Simulation summary

[Boltzmann transport with scattering in proportion to the density of states (r2SCAN's bands fitted to HSE06's, with spin-orbit coupling)] KGa5Te8 [#3], temperature: 600, bands: hse06, doping: 19: Seebeck coefficient with 10¹⁹ electrons per cm³ at 600 K, with scattering in proportion to the density of states = -139 μV/K, Seebeck coefficient with 10¹⁹ holes per cm³ at 600 K, with scattering in proportion to the density of states = 431 μV/K
[Boltzmann transport with scattering in proportion to the density of states (r2SCAN's bands fitted to HSE06's, with spin-orbit coupling)] Cu3Au3Ta2Te8 [#160], temperature: 600, bands: hse06, doping: 19: Seebeck coefficient with 10¹⁹ electrons per cm³ at 600 K, with scattering in proportion to the density of states = -461 μV/K, Seebeck coefficient with 10¹⁹ holes per cm³ at 600 K, with scattering in proportion to the density of states = 273 μV/K